First-principles data

Nb4Mo3Fe (space group Pmmm) by r2SCAN meta-GGA => formation energy per atom -0.06 eV per atom
Ni4Si (space group I4/m) by r2SCAN meta-GGA => formation energy per atom -0.29 eV per atom